Q: What does rev-vdW-DF2//r2SCAN+rVV10 give for the etch step (*Ge)2GeF2 → the surface without it + GeF2(g) (GeF2 leaving; once the site has reacted with 1 HF) on Ge(111), with one H on each top Ge atom (1.25 nm² cell) (remark: r2SCAN+rVV10 missed its lab check on barriers; the products lie above the transition state; the saddle covers only part of the step; the saddle may be that of another motion)?
A: The reaction barrier is 0.91 eV and the overall reaction barrier, taken as the greatest climb from any state to a later one on the energy profile including desorption is 1.44 eV.

Q: What does HSE06-D3(BJ)//r2SCAN+rVV10 give for the etch step (*O)2SiF2 + Cl(g) → (*O)SiClF2 + *O• (Cl• breaking the Si-O back bond, from the Si side) on F-covered amorphous SiO₂ (4.1 F atoms/nm²) (at a site where one Si atom starts bonded to F at 1.56, F at 1.58, O at 1.60, O at 1.61 Å, 1.45 nm² cell) (remark: this method missed its lab check on barriers; a lower path may exist; one patch of a glass that a learned potential made; one site of one small amorphous model; semilocal DFT tends to lower or remove radicals' barriers; the surface is metastable, as it has a lower form)?
A: The reaction barrier with respect to the adsorbed reactant is 1.82 eV, the reverse reaction barrier is 0.45 eV and the effective barrier, defined as the largest rise from any state to a later state is 1.82 eV.

Q: What does rev-vdW-DF2//r2SCAN+rVV10 give for the reaction C2H5* + H* → C2H6(g) (recombinative desorption) at two bonded surface atoms (In-C2H5 and N-H) on InN (112̄0) surface, otherwise clean (1.40 nm² cell) (remark: r2SCAN+rVV10 missed its lab check on barriers)?
A: The activation energy Ea is 1.69 eV and the ΔE‡_rev (referenced to an intermediate) is 1.51 eV.

Q: What does RPBE//r2SCAN+rVV10 give for the reaction Si-H* + ZrI4 → Si-ZrI3* + HI (ligand exchange on a hydrogen-ended surface) on Si(100)-(2×1), with one H on each dimer atom (1.18 nm² cell) (remark: not checked against measurements)?
A: The ΔE‡ relative to the adsorbed reactants is 2.12 eV, the transition state energy ETS referenced to the non-interacting reactants is 2.47 eV, the reverse activation barrier Ea,r with respect to the adsorbed products is 0.09 eV and the overall barrier for reaction and desorption, taken as the largest uphill energy difference from any earlier to any later state is 2.47 eV.

Task: estimate the r2SCAN+rVV10 result for the etch step (*N)3SiF + HF(g) → (*N)2SiF2 + *NH (HF breaking the Si-N back bond) on β-phase Si₃N₄ (101̄0) surface functionalized with NH₂ at 4.5 groups/nm² and NH at 4.5 groups/nm² (1.32 nm² cell) (remark: this method missed its lab check on barriers; a higher saddle may lie on the way).
Answer: reaction barrier measured from the adsorbed initial state 1.87 eV, transition state energy ETS referenced to the free reactants 0.92 eV and Ea,rev 1.41 eV

Task: estimate the RPBE//r2SCAN+rVV10 result for the etch step CF3I(g) → CF3 (on 1 In) + I (on 1 P) (CF3I breaking its C-I bond) on bare InP(110) (1.47 nm² cell) (remark: not checked against measurements).
Answer: reaction barrier with respect to the adsorbed reactant 1.01 eV, apparent activation barrier relative to the separated reactants 0.99 eV and reverse reaction barrier 0.88 eV

Task: estimate the r2SCAN+rVV10 result for the reaction 2 N (adatoms) → N2(g) (desorption of a group V dimer) at two adatoms in neighbouring hollows (bare N and bare N) on clean Al0.25Ga0.75N(0001) with N adatoms (not counting the cost of moving one adatom there from the 2×2 pattern, 1.04 nm² cell) (remark: not checked against measurements; a higher saddle may lie on the way; a spin crossing wasn't calculated; its electronic state is in doubt; one random arrangement of the alloy).
Answer: activation energy Ea 2.50 eV

Q: What does ωB97M-V//r2SCAN+rVV10 give for the reaction Si3H8(g) + H* → SiH3* + Si2H6(g) (exchange with a surface group; the two bonds swap partners) at a surface Sn atom next to Ge on H-terminated Ge(001)-(2×1) (2.56 nm² cell) (remark: not checked against measurements)?
A: The activation energy with respect to the adsorbed reactant is 2.12 eV, the relative energy of the transition state (zero = separated reactants) is 1.52 eV, the Eb,rev referenced to the adsorbed products is 2.37 eV and the energetic span of the reaction path, desorption included (largest rise from any state to a later one) is 2.12 eV.

Task: estimate the RPBE//r2SCAN+rVV10 result for the reaction O-H* + O-TaCl4* → (O)2TaCl3* + HCl (later ligand exchange; following O-H* + TaCl5 → O-TaCl4* + HCl; the grafted Ta is bonded to one O and two OH of the surface) on hydroxylated α-Al₂O₃(0001) with 15.3 bridging OH/nm² (1.37 nm² cell) (remark: r2SCAN+rVV10 missed its lab check on barriers; a higher saddle may lie on the way).
Answer: activation energy Ea 0.45 eV, Eb,rev referenced to the adsorbed products 0.41 eV and energetic span of the reaction path, desorption included (largest rise from any state to a later one) 0.45 eV

Task: estimate the rev-vdW-DF2//r2SCAN+rVV10 result for the reaction AsH2C(CH3)3(g) → AsHC(CH3)3* + H* (dissociative adsorption; AsHC(CH3)3 goes to the Ga atom and H to the As atom) at two bonded surface atoms (bare Ga and bare As) on clean GaAs(110) (1.35 nm² cell) (remark: r2SCAN+rVV10 missed its lab check on barriers).
Answer: activation energy with respect to the adsorbed reactant 1.16 eV, relative energy of the transition state (zero = separated reactants) 0.35 eV and Ea,rev 1.01 eV

Q: What does rev-vdW-DF2//r2SCAN+rVV10 give for the reaction Cl* + H* → HCl(g) (recombinative desorption) at two top atoms that face each other across a trough (Si-Cl and Ge-H) on otherwise H-covered Si(110) (1.25 nm² cell) (remark: r2SCAN+rVV10 missed its lab check on barriers)?
A: The activation energy Ea is 2.45 eV, the Eb,rev referenced to the adsorbed products is -0.08 eV and the energetic span of the reaction path, desorption included (largest rise from any state to a later one) is 2.75 eV.

Q: What does r2SCAN+rVV10 give for the reaction O-H* + AlMe2(OiPr) → O-AlMe(OiPr)* + CH4 (first ligand exchange) on m-HfO₂(1̄11) carrying 2.3 terminal OH/nm², 2.3 bridging OH/nm² and 2.3 H₂O/nm² (1.31 nm² cell) (remark: this method missed its lab check on barriers; other bonds change too)?
A: The activation energy with respect to the adsorbed reactant is 0.65 eV.

Task: estimate the RPBE//r2SCAN+rVV10 result for the reaction SiH2Cl2(g) → SiHCl2* + H* (dissociative adsorption) at the two atoms of one dimer (bare Si and bare Si) on otherwise H-terminated 3C-SiC(001)-(2×1) surface (1.52 nm² cell) (remark: r2SCAN+rVV10 missed its lab check on barriers; a barrierless path may exist).
Answer: activation energy with respect to the adsorbed reactant 0.24 eV, relative energy of the transition state (zero = separated reactants) 0.45 eV, Ea,rev 2.52 eV and energetic span of the reaction path (largest rise from any state to a later one) 0.45 eV

Task: estimate the rev-vdW-DF2//r2SCAN+rVV10 result for the ligand transfer F* + Hacac → acac* + HF, which hands acac to a top Al atom (originally bonded to 5 F) on amorphous AlF₃ (1.39 nm² cell) (remark: r2SCAN+rVV10 missed its lab check on barriers; a higher saddle may lie on the way; a lower path may exist; one site of one small amorphous model; the barrier may be largely the molecule's release from another site).
Answer: reaction barrier with respect to the adsorbed reactant 1.52 eV, apparent activation barrier relative to the separated reactants -0.41 eV and reverse barrier height referenced to the adsorbed products 0.57 eV